monoclinic C2H2N6O4 (P21/c), pressurized to 4 GPa / r2SCAN+rVV10 (remark: doubtful) / electron band mass 5.06 m_e
tetragonal FrRb2SbTe4 (I-42m) / HSE06 / electron band mass 0.56 m_e
trigonal Hf2Sn3S6Se4 (P3m1), pressurized to 3 GPa / r2SCAN+rVV10 / electron band mass 0.49 m_e
orthorhombic YLu2NbO7 (Cmcm) / PBEsol (remark: doubtful) / electron band mass 2.27 m_e
monoclinic SnGeS2Se2 (Cm), +2% (100) biaxial strain / r2SCAN+D3(BJ) (remark: doubtful) / electron band mass 0.31 m_e
trigonal Ca2AsI (P3m1) / PBEsol / electron band mass 0.72 m_e
orthorhombic AuAlO2 (Pna21) / LAK / electron band mass 0.99 m_e
monoclinic Se2Te (C2) / BLYP+D3 / electron band mass 0.11 m_e
tetragonal Sr3AsClBr2 (P4/mmm), +1% (001) biaxial strain / LAK / electron band mass 0.43 m_e
rhombohedral In3Al2P3As2 (R3m), -1.2% (0001) biaxial strain / r2SCAN / electron band mass 0.11 m_e
monoclinic Cu2GeS3, -1% (100) biaxial strain / PBEsol (remark: doubtful: the gap is so narrow that the bands may be inverted) / electron band mass 0.07 m_e
trigonal In2AlP2As (P3m1), +0.8% (0001) biaxial strain / PBEsol / electron band mass 0.06 m_e
monoclinic H3PS4 (Cm) / r2SCAN+D3(BJ) / electron band mass 1.30 m_e
orthorhombic Ga2O2ClBr (Pmm2) / r2SCAN+D3(BJ) / electron band mass 0.33 m_e
Al2TeSe (P-6m2) / PBEsol+D3(BJ) / electron band mass 0.52 m_e
Si2H7NS (Cc), +1.5% biaxial strain in the (001) plane, other dimensions held / r2SCAN+rVV10 / electron band mass 0.59 m_e
SrCdS2O8 (R-3) / PBEsol+D3(BJ) / electron band mass 0.59 m_e
tetragonal CdZn4S2Se3 (I-4m2) / PBEsol / electron band mass 0.11 m_e
Zr3SiO8 (I-42m) / r2SCAN / electron band mass 1.50 m_e
CO2 (P42/mnm) / MS2 / electron band mass 0.71 m_e
C6H3Cl3 (C2/c), at 3 GPa / HSEsol / electron band mass 2.38 m_e
rhombohedral SrAl2ZrO6 (R32) / PBEsol / electron band mass 1.79 m_e
trigonal ScInAlN3 (P3m1) / r2SCAN / electron band mass 0.29 m_e
cubic PbHfS3 (Pm-3m) / LDA (VWN) / electron band mass 0.22 m_e